Simulation summary

Formula, Symmetry, Functional, V/N [Å³/atom]
La₂InNiB₂N₂, P-4m2, MS0, 14.4
Pd₄Mg₃In₅, P-43m, DFT-LDA, 20.3